- Mg9La16Y2 (C2/m), close pair: PET-MAD-S 1.6 (machine-learned potential) pair interaction energy (negative = attractive) 0.004 eV
- Rh6Sn6SbS5 (No. 1), dopants close together: r2SCAN pair interaction energy (negative = attractive) -0.278 eV
- Zr5TaAsN5 (No. 1), two solute atoms far from each other: r2SCAN+SOC (remark: doubtful: it includes the strain energy of another functional's geometry) pair interaction energy (negative = attractive) -1.541 eV
- ReSi5N8 (No. 1), dopants close together: WC (remark: doubtful: it includes the strain energy of another functional's geometry) pair interaction energy (negative = attractive) -1.788 eV
- Sc15Mo3N16F2 (No. 1), two solute atoms far from each other: r2SCAN+SOC (remark: doubtful: it includes the strain energy of another functional's geometry) pair interaction energy (negative = attractive) 0.252 eV
- Nb7AlB6 (No. 2), dopants close together: PET-MAD-S 1.6 (machine-learned potential) pair interaction energy (negative = attractive) 0.065 eV
- Zn11CdS2Se10 (No. 146), two solute atoms far from each other: PET-OMAD-S (machine-learned potential) pair interaction energy (negative = attractive) 0.042 eV
- Pd9PtAl4 (No. 1), two solute atoms far from each other: PET-OMat-S (machine-learned potential) pair interaction energy (negative = attractive) 0.135 eV
- Na6Np2O7N (No. 8), middle one of the dopant pairs: MACE-MPA-0+D3(BJ) (machine-learned potential) pair interaction energy (negative = attractive) 0.036 eV
- Na7PbLi8S8 (No. 12), dopants close together: r2SCAN+rVV10 pair interaction energy (negative = attractive) -1.035 eV
- ZrRu17 (P-6m2), far pair: TM (remark: doubtful: it includes the strain energy of another functional's geometry) pair interaction energy (negative = attractive) 0.175 eV
- Rb5SrK2Zn4Ge4 (P1), close pair: r2SCAN+rVV10 (remark: doubtful: the reference from which the result counts may be unsound) pair interaction energy (negative = attractive) -0.275 eV